PET-MAD-S 1.6 (machine-learned potential) predicts that Mo6Ti3Hf5 in Pm has a mixing enthalpy with respect to R-3m Ti4Mo3 and R-3m Hf4Mo3 of 13.63 meV atom⁻¹.
HISS gives Hf7TiMo6 in Pm (remark: doubtful: it includes the strain energy of another functional's geometry) a mixing enthalpy with respect to R-3m Ti4Mo3 and R-3m Hf4Mo3 of 4.531 meV atom⁻¹.